Within r2SCAN+rVV10, a slab model of the orthorhombic Pca21 HfO2 (001) surface (free-standing, 6 cation layers) (polar axis c, at -3% biaxial strain, with 1 × (OH⁻ added on the positive face and H⁺ added on the negative face) per 25 Å² cell) (remark: not checked against measurements; rough, as the bare film leaves this phase) is found to have an energy change from the bare film (per pair of charges put on the faces, taking up H2O, negative if favorable) of -0.548 eV.
Within r2SCAN on r2SCAN+rVV10 geometries, a freestanding (100)-oriented tetragonal Hf0.5Zr0.5O2 (P42/nmc) thin film with a thickness of 8 cation layers (indexed on a 3.6 × 3.6 × 5.2 Å cell, Hf and Zr in alternate planes, with 1 × (O added as a peroxide) on each face per 37 Å² cell) (remark: not checked against measurements; the bare film is only metastable; it may have no barrier to the lower form; only metastable) is found to have an energy change from the bare film (per O added as a peroxide, taking up O2, negative if favorable) of 0.098 eV.
a slab model of the orthorhombic Pca21 ZrO2 (101) surface (free-standing, 8 cation layers) (polar axis c, with 1 × (F⁻ added on the positive face and O replaced by F on the negative face) per 37 Å² cell) was studied in one-shot HSE06 on r2SCAN+rVV10 orbitals and geometries (remark: not checked against measurements; the bare film is only metastable), where its energy change from the bare film (per pair of charges put on the faces, taking up HF and giving off H2O, negative if favorable) equals -3.957 eV and its change in ionisation energy from the bare film (from the bulk band edge, mean of both faces) equals 0.44 eV.